At the DFT-r2SCAN level, the (001) surface of SrPt2Ge2 (P21/c) shows a work function φ of 3.91 eV.
According to DFT-r2SCAN, PmPt2B2C (I4/mmm, tetragonal) has a logarithmic moment ω_log of the Eliashberg spectral function at the r2SCAN level of 21.3 meV, an intrinsic London penetration depth calculated with r²SCAN of 54 nm, a r2SCAN superconducting coherence length in the clean limit of 27 nm, a relative spread of the superconducting gap Δk across the Fermi surface in r2SCAN of 66 % and a r2SCAN product λ⟨ω²⟩ of EPC constant and mean square phonon frequency of 1460 meV².
According to HSE06+D3, GeSbTe3 (R-3, rhombohedral) has a mean atomic volume of 30.3 Å^3/atom.
According to r²SCAN+U, Lu9Cr3Sb4O28 (P2, monoclinic) has a formation energy per atom of -3.01 eV/atom.
According to DFT-r2SCAN, a (511) slab of Aurivillius-phase strontium bismuth tantalate (Cmc2_1, orthorhombic) has a surface energy γ of 1.13 J m⁻².
At the DFT-r2SCAN level, Ra2SiO4 (P-3m1, trigonal) shows an ε_elec from r2SCAN of 3.28.
At the r²SCAN+rVV10 level, the (011) surface of Cs2(NO3)Br (Pnma) shows a surface energy γ of 0.20 J m⁻².
According to DFT-r2SCAN, KBa2CrNbReO9 (P3m1, trigonal) has a ρ_calc of 6.87 g cm⁻³, an energy relative to competing phases of 38 meV atom⁻¹, a cohesive energy of 5.84 eV/atom and an electronic density of states at the Fermi level N(EF) of 0.19 per eV per atom.
According to DFT-r2SCAN, Y3AuO (Cmcm, orthorhombic) has a bulk modulus B0 of 90 GPa.
According to r²SCAN, for the best-conducting or the mean polarisation, U2Cr2C3 (C2/m, monoclinic) (remark: above a zero of ε1 at 1.72 eV that is too damped to count) has a lowest plasmon energy for the electric field along the most conductive direction or averaged over directions of 16.19 eV.
At the r²SCAN+rVV10 level, Cu2Ag2Sn (R-3m, rhombohedral) shows a formation energy per atom of 0.09 eV/atom.
At the r²SCAN+rVV10 level, Be2PoTe (P-4m2, tetragonal) (temperature: 300) shows a maximum directional lattice thermal conductivity at 300 K from the Boltzmann transport equation with r2SCAN of 50.78 W/(m·K), an average lattice thermal conductivity κL at 300 K without isotope scattering (Boltzmann transport equation, r2SCAN) of 55.74 W/(m·K), a 4ph scattering rate Γ_4ph normalised by the total rate for heat-carrying modes at 300 K (BTE with r2SCAN force constants) of 9.3 %, a phonon MFP at 50% of cumulative κL at 300 K from the Boltzmann transport equation with r2SCAN of 173.0 nm, a lattice contribution to the thermal conductivity along a at 300 K (Boltzmann transport, r2SCAN functional) of 50.78 W/(m·K) and a b-axis κl at T = 300 K obtained by solving the BTE with the r²SCAN functional of 50.78 W/(m·K).